Simulation summary

## YMgCrS4 [Imma]
r2SCAN results
electron effective mass along the a axis: 0.68 m₀
electron mass parallel to the b-axis: 0.85 m₀
electron effective mass along c: 2.3 m₀

## Ca7IrN6 [Ibam]
r2SCAN results
theoretical minimum direct energy gap: 0.50 eV
theoretical Eg (with SOC): 0.37 eV

## Li2CuCo(PO4)2 [P21/m]
r2SCAN+U results
abs(CQ) for Co: 105 MHz
position of the highest-frequency peak in the cobalt NQR spectrum: 21.9 MHz

## Fr2TlYCl6 [Fm-3m]
r2SCAN+rVV10 results
enthalpy of formation: -2.28 eV per atom

## BaPtGa2 [Cmcm]
r2SCAN results
real part of the dielectric function at 633 nm: -5.6
imaginary part of the dielectric function at 633 nm: 14

## Zr3NiSi3 [C2/m]
r2SCAN results
real part of the dielectric function at 633 nm: 3.9
imaginary part of the dielectric function at 633 nm: 20

## Ti4Mn3Rh [Pmmm]
r2SCAN results
D(EF): 0.59 per eV per atom

## Ba13In2 [P-1]
r2SCAN results
single-crystal elastic constant C11: 17.7 GPa
single-crystal elastic constant C12: 5.6 GPa
single-crystal elastic constant C13: 4.8 GPa
single-crystal elastic constant C22: 16.8 GPa
single-crystal elastic constant C23: 6.4 GPa
single-crystal elastic constant C33: 19.2 GPa